According to PBEsol, random substitution of copper by cobalt in cubic Cu [Fm-3m] (12.0 per 100 host sites, ferromagnetic initial configuration) (remark: from only two cells) has a d_min(Co–Co) of 2.34 Å, a closest Co···Cu contact of 2.44 Å and a d_min(Cu–Cu) of 2.47 Å.